DFT results

Sr2PtZn(100) slab (P21/m), 11.5 Å thick layer by HSE06 (remark: doubtful: it includes the strain energy of another functional's geometry) => E_surf 0.49 J/m^2
ZrAlMoN3(110) slab (I4mm), 8.6 Å thick layer by LDA (remark: doubtful: it includes the strain energy of another functional's geometry) => E_surf 1.45 J/m^2
In5GaSb6(100) slab (C2), 20.5 Å thick layer by MACE-MPA-0 (machine-learned potential) => E_surf 0.41 J/m^2
MoPd4 (R-3m), (10-11) surface, 7.1 Å film by HSE03 (remark: doubtful: it includes the strain energy of another functional's geometry) => E_surf 1.82 J/m^2
CaMg3(10-11) slab (P63/mmc), 15.7 Å thick layer by PBEsol => E_surf 0.71 J/m^2
IrRh3 (Pmmm), (110) surface, 8.8 Å film by SevenNet-0 (machine-learned potential) => E_surf 1.73 J/m^2
InBi (P63mc), (11-20) surface, 7.1 Å film by r²SCAN => E_surf 0.29 J/m^2
TiCrN (P4/nmm), (100) surface, 4.4 Å film by PBEsol (remark: doubtful) => E_surf 3.30 J/m^2
NiIn6Bi2(10-10) slab (P-62m), 6.9 Å thick layer by HSE06 (remark: doubtful: it includes the strain energy of another functional's geometry) => E_surf 0.33 J/m^2
NaTl2CrCl6 (P-3m1), (11-20) surface, 13.8 Å film by PBEsol => E_surf 0.10 J/m^2
Co2NiAl3(110) slab (P4/mmm), 8.0 Å thick layer by MEAM (force field) => E_surf 1.57 J/m^2
IrCo7Ni2(100) slab (C2/m), 12.5 Å thick layer by MACE-MPA-0 (machine-learned potential) => E_surf 2.52 J/m^2